| compound | case | functional | remark | free energy difference at 25 °C between the two points that fix the ωB97M-V barrier (upper minus lower) [kJ mol⁻¹] |
|---|---|---|---|---|
| the aqueous cleavage of the Nb-O bond of NbO(OH)2-ONbO(OH)2 (a cluster model of Nb2O5) by HF with H3O⁺ | 3 further explicit waters, etchant at 1 mol/L, its parts already together, a path on which the metal first binds the new group | B3LYP-D4/C-PCM | this method missed its lab check; the metal has fewer neighbors than in many solids, so may react far more easily than its film; the metal may hold too few waters; ωB97M-V's barriers on metals are below measured ones; forms with a further bridge, which can be much lower, were left out | 36.5 |
| water attack on cluster-modeled Ga₂O₃ (GaCl₂(H₂O)-OGa(OH)₂(H₂O)) with Ga-O bond rupture in aqueous solution | neat H₂O, hydrolytic route, 3 added explicit H₂O | B3LYP-D4/C-PCM | this method missed its lab check; the metal has fewer neighbors than in many solids, so may react far more easily than its film; the metal may hold too few waters; ωB97M-V's barriers on metals are below measured ones; forms with a further bridge, which can be much lower, were left out | 38.8 |
| Ti–N bond cleavage in Ti(OH)₃-NHTi(OH)₃ (a cluster model of an oxidized titanium nitride surface) by H₃PO₄ in aqueous solution | plus 3 explicit H2O, etchant conc. 1 M, route beginning with attachment of the incoming group to the metal | B3LYP-D4/C-PCM | this method missed its lab check; rough, as its top isn't a saddle; the metal has fewer neighbors than in many solids, so may react far more easily than its film; the metal may hold too few waters; ωB97M-V's barriers on metals are below measured ones; forms with a further bridge, which can be much lower, were left out | 35.1 |
| Si-O bond scission in Si(CH₃)₂(OH)-OSi(OH)₃ (low-k SiCOH cluster model) by aqueous HF₂⁻ in the presence of NH₄⁺ | associative route in 1 M pre-associated etchant with 3 extra explicit solvent waters | B3LYP-D4/C-PCM | this method missed its lab check | 67.2 |
| aqueous Si(CH₃)₃-NHSiH₃ + H₂PO₄⁻ reaction (Si–N cleavage, SiCN cluster model) | direct mechanism with no adduct intermediate, 3 additional explicit waters, etchant concentration 1 mol/L | B3LYP-D4/C-PCM | this method missed its lab check; ωB97M-V's Si-N barriers are far below those from measured etch rates | 83.9 |
| aqueous cleavage of the Zn-O bond of Zn(OH)(H2O)2-OGa(OH)2(H2O) (a cluster model of an oxide of In, Ga, Zn or Sn, such as IGZO or ITO) by H2O2 (keeping its O-O bond) | plus 3 explicit H2O, etchant conc. 1 M, route beginning with attachment of the incoming group to the metal | B3LYP-D4/C-PCM | this method missed its lab check; the metal has fewer neighbors than in many solids, so may react far more easily than its film; the metal may hold too few waters; ωB97M-V's barriers on metals are below measured ones; forms with a further bridge, which can be much lower, were left out | 12.1 |
| aqueous Si(OH)₃-Ge(SiH₃)₃ + OH⁻ reaction (Si–Ge cleavage, SiGe cluster model) | 3 extra explicit H2O, [etchant] = 1 M, associative pathway | B3LYP-D4/C-PCM | this method missed its lab check; ωB97M-V's barriers for Ge and SiGe are far above those from measured etch rates | 68.2 |
| OH⁻-induced splitting of the Si–Si linkage in Si(SiH₃)₂F-SiH₃ (a molecular model of silicon) in water with N(CH₃)₄⁺ present | associative route in 1 M pre-associated etchant with 3 extra explicit solvent waters | B3LYP-D4/C-PCM | this method missed its lab check | 29.0 |
| HF₂⁻-induced splitting of the Si–Si linkage in SiH₂F-SiH₃ (a molecular model of silicon) in water with NH₄⁺ present | associative route in 1 M pre-associated etchant with 3 extra explicit solvent waters | B3LYP-D4/C-PCM | this method missed its lab check | 96.4 |
| reaction GeH₂(OH)-GeH₃ + NH₂O⁻ (Ge-Ge cleavage, aqueous, Ge cluster model) | 3 extra explicit H2O, [etchant] = 1 M, associative pathway | B3LYP-D4/C-PCM | this method missed its lab check; ωB97M-V's barriers for Ge and SiGe are far above those from measured etch rates | 81.9 |
| In-N bond breaking by F⁻(aq) in InN modeled as an In(NH₂)₂(NH₃)-NHIn(NH₂)₂(NH₃) cluster | plus 3 explicit H2O, etchant conc. 1 M, route beginning with attachment of the incoming group to the metal | B3LYP-D4/C-PCM | this method missed its lab check; the metal has fewer neighbors than in many solids, so may react far more easily than its film; the metal may hold too few waters; ωB97M-V's barriers on metals are below measured ones; forms with a further bridge, which can be much lower, were left out | 55.6 |
| Si nitride Si-N scission by H₃PO₄ (Si(NH₂)₂(OH)-NHSiH₃ cluster, aqueous phase) | cluster-continuum, 1 added explicit waters, etchant at 1 M, addition–elimination via an adduct | B3LYP-D4/C-PCM | this method missed its lab check; probably overstates the barrier, as another protonated group would leave first; ωB97M-V's Si-N barriers are far below those from measured etch rates | 39.4 |
| aqueous Si–C bond cleavage by H2O, assisted by NH₃, in the low-k organosilicate model cluster Si(OH)F₂-CH₃ | 3 extra explicit H2O, [etchant] = 1 M, associative pathway | B3LYP-D4/C-PCM | this method missed its lab check | 157.2 |
| aqueous H₂O₂/HCl oxidation of the edge SiH(OH)-Si bond on an H-terminated Si10 cage representing Si(100) | multi-step oxidation pathway, 3 extra explicit waters, 1 mol L⁻¹ pre-associated etchant | B3LYP-D4/C-PCM | this method missed its lab check | 104.2 |
| cleavage of the Ge–O bond by H₃PO₄ in water for the Ge(OH)₃-OSiH₃ cluster model of oxidized SiGe | 6 extra explicit H2O, [etchant] = 1 M, associative pathway | B3LYP-D4/C-PCM | this method missed its lab check | 35.9 |
| Si-O bond breaking by aqueous F⁻ etchant in the SiF₃-OSn(OH)₃ cluster model of Sn silicate | 3 extra explicit H2O, [etchant] = 1 M, associative pathway | B3LYP-D4/C-PCM | this method missed its lab check; the metal has fewer neighbors than in many solids, so may react far more easily than its film; the metal may hold too few waters; forms with a further bridge, which can be much lower, were left out | 30.1 |